DFT results

At the r2SCAN on r2SCAN+rVV10 geometries level, an unsupported 7-cation-layer HfO2 (101) slab cleaved from the centrosymmetric orthorhombic Pbcn phase (hkl relative to a 4.9 Å × 5.7 Å × 5.2 Å cell, unpassivated) (remark: not checked against measurements) shows a γ_surf (mean of both faces) of 1.75 J/m2, a relative energy ΔE referenced to monoclinic P21/c bulk of 731.2 meV per cation, an E_rel of the parent crystal (reference: bulk monoclinic P21/c) of 92.7 meV per cation and a magnitude of the vacuum-level offset between the two faces of 0.31 eV. At the rev-vdW-DF2//r2SCAN+rVV10 level, the reaction O-H* + Hf(NEtMe)4 → O-Hf(NEtMe)3* + HNEtMe (Hf(NEtMe)4 = tetrakis(ethylmethylamido)hafnium) at a full inhibitor layer of (dimethylamino)trimethylsilane (bound by SiMe3(NMe2) + H* → SiC3H9* + C2H7N; 2.8 per nm²) on OH-terminated amorphous SiO2 (4.1 OH nm⁻²) (cell footprint 1.45 nm²) (remark: not checked against measurements; one patch of a glass that a learned potential made; the separated products may be too high; the slab has a lower form) shows a reaction energy from the separated reactants to the separated products of 0.51 eV.